crystal; space group; system; method; result
C15 NaPt2; Fd-3m; (211) surface; r²SCAN; surface energy 1.4 J/m2
In3TaS4; No. 217; -; HSE06; calculated least direct gap 2.62 eV
YAg3Cl6; No. 148; -; r2SCAN+rVV10; energy of formation -1.5 eV/atom
TlPb2Cl7; No. 12; -; DD-r2SCANH with spin-orbit coupling; excess of the least direct gap over the band gap by DD-r2SCANH 0.12 eV
Mg2ZnO3; No. 71; -; HSE06; calculated least direct gap 5.38 eV
Ni4Ga5Sn; P3m1; -; r²SCAN; "density 8.17 g/cm³; energy above competing phases 20 meV/atom; cohesive energy 3.97 eV/atom; states at Fermi level 0.25 per eV per atom"
ZrTi4Te4; No. 87; -; r²SCAN; net moment 0.0 μB/atom
AcPt2Pb2; No. 129; -; r²SCAN; "density 13.53 g/cm³; energy above competing phases 37 meV/atom; cohesive energy 4.79 eV/atom; states at Fermi level 0.61 per eV per atom"